DFT results

crystal & symmetry & system & theory & remark & result \\
\hline
ordered Hf0.5Zr0.5Se3 & - & isolated sheet, biaxial in-plane strain ε = +2% & PBEsol & - & total energy per atom referenced to zero strain 6.909 meV/atom; average in-plane stress σ2D (+ tensile, − compressive) 2.208 N/m \\
ilmenite-type manganese metagermanate & - & -3.6% uniaxial strain parallel to [0001] & r²SCAN & doubtful & total energy per atom referenced to zero strain 9.255 meV/atom \\
SiGe & Imm2 & -1.5% biaxial strain in the (001) plane & GFN1-xTB (tight binding) & - & total energy per atom referenced to zero strain 4.192 meV/atom; half-trace of the in-plane stress tensor (compression negative) -1.855 GPa \\
ordered In0.25Ga0.5Al0.25P & P-4m2, no. 115 & +3% uniaxial strain parallel to [001] & PBEsol & - & total energy per atom referenced to zero strain 5.006 meV/atom; σ_uniaxial (tensile > 0) 2.614 GPa \\
defect chalcopyrite cadmium gallium telluride & I-4, no. 82 & -0.75% uniaxial strain parallel to [001] & PBE & - & total energy per atom referenced to zero strain 0.180 meV/atom; σ_uniaxial (tensile > 0) -0.178 GPa \\
ordered NiSe0.5S0.5 & P-6m2, no. 187 & +5.4% shear, axes [1-100] and [0001] & PET-MAD-S 1.6 (machine-learned potential) & - & total energy per atom referenced to zero strain 0.429 meV/atom; shear stress τ 0.254 GPa \\
W2Mo2S5Se3 & P3m1 & +3.6% biaxial strain in the (0001) plane & r²SCAN+D3(BJ) & - & total energy per atom referenced to zero strain 38.80 meV/atom; half-trace of the in-plane stress tensor (compression negative) 8.613 GPa \\
BaSrTi2O6 & Fm-3m & +1% uniaxial strain along [110], other dimensions held & rigid-ion Morse (force field) & - & total energy per atom referenced to zero strain 1.185 meV/atom; σ_uniaxial (tensile > 0) 3.014 GPa \\
ordered Mg0.75Zn0.25O & Pm-3m, no. 221 & +1% uniaxial strain parallel to [110] & PBE+U & - & total energy per atom referenced to zero strain 0.593 meV/atom; σ_uniaxial (tensile > 0) 2.577 GPa \\
ordered Ba0.5Sr0.5ZrO3 & P4/mmm, no. 123 & +2.4% axial strain along [001] at fixed cross-section & PBEsol & - & total energy per atom referenced to zero strain 7.580 meV/atom; σ_uniaxial (tensile > 0) 7.026 GPa \\
PdNi7Ge4Si4 & Pm, no. 6 & +1.6% uniaxial strain parallel to [001] & PET-MAD-S 1.6 (machine-learned potential) & - & total energy per atom referenced to zero strain 1.275 meV/atom; σ_uniaxial (tensile > 0) 1.918 GPa \\
ZrNbN2 & Imma & +0.5% uniaxial strain along [100] & PET-OMat-S (machine-learned potential) & - & total energy per atom referenced to zero strain 0.192 meV/atom; σ_uniaxial (tensile > 0) 1.076 GPa \\